First-principles data

| Formula | System | Method | Remark | Result |
|---|---|---|---|---|
| non-crystalline In-Ga oxide of metal composition In:Ga = 2:1 | In atom (bonded to 5 O at 2.08 to 2.26 Å), defect-free, quenched sample 6 | r²SCAN with semicore states | such values missed their lab check, which had only other elements; a learned potential made the glass; the sign means little, as η is near 1 | C_Q (e²qQ/h) of ¹¹⁵In 203 MHz |
| amorphous In-Zn oxide (In:Zn = 5:1) | In atom (bonded to 5 O; to 6 O without the defect; 2.52 Å from the defect) at an O vacancy (charge +2; the missing O was bonded to 4 In; nearest metals In at 2.4 Å, In at 2.4 Å, In at 2.5 Å, In at 2.6 Å and Zn at 3.7 Å) | HSE06 on r²SCAN geometries | such values missed their lab check, which had only other elements; a learned potential made the glass | C_Q (e²qQ/h) of ¹¹⁵In 311 MHz |
| non-crystalline In-Ga oxide of metal composition In:Ga = 3:1 | In atom (bonded to 6 O at 2.09 to 2.43 Å), defect-free, quenched sample 7 | r²SCAN with semicore states | such values missed their lab check, which had only other elements; a learned potential made the glass | C_Q (e²qQ/h) of ¹¹⁵In -241 MHz |
| amorphous In-Ga oxide (In:Ga = 1:1) | In atom (bonded to 5 O; 3.31 Å from the defect) at an O vacancy with one H 3.7 Å away (charge -1; as H on metal; the missing O was bonded to 1 In and 2 Ga; the metals nearest to the vacant site are In at 1.5 Å, In at 2.0 Å, In at 2.4 Å, In at 3.3 Å and Ga at 3.3 Å) | r2SCAN | such values missed their lab check, which had only other elements; a learned potential made the glass; it may ionize in a larger cell; metals trap two of the electrons, and in HSE06 such forms are almost never as stable as charge +1; the sign means little, as η is near 1 | C_Q (e²qQ/h) of ¹¹⁵In 92 MHz; EFG asymmetry parameter η 0.94 |
| amorphous oxide with a metal composition of In:Ga:Zn = 3:1:1 | In atom (bonded to 5 O; 2.67 Å from the defect) at an O vacancy holding two H (charge +2; as one H on metal and a hydroxyl; the missing O was bonded to 1 In and 2 Ga; nearest metals Ga at 1.9 Å, Ga at 2.2 Å, In at 2.8 Å, In at 3.4 Å and In at 3.5 Å) | LAK on r²SCAN geometries | such values missed their lab check, which had only other elements; a learned potential made the glass | C_Q (e²qQ/h) of ¹¹⁵In -271 MHz |
| amorphous In-Zn oxide (In:Zn = 2:1) | In atom (with a share of the trapped electrons; neighbours O at 2.19, 2.22, 2.26 and 2.27 Å; nearest metal In at 2.85 Å; 2.15 Å from the defect) at an O vacancy (charge 0; the missing O was bonded to 3 In and 1 Zn; nearest metals In at 2.0 Å, In at 2.1 Å, In at 2.5 Å, Zn at 2.8 Å and In at 3.0 Å) | HSE06 on r²SCAN geometries | such values missed their lab check, which had only other elements; a learned potential made the glass; it may ionize in a larger cell; the sign means little, as η is near 1 | C_Q (e²qQ/h) of ¹¹⁵In 109 MHz; EFG asymmetry parameter η 0.91 |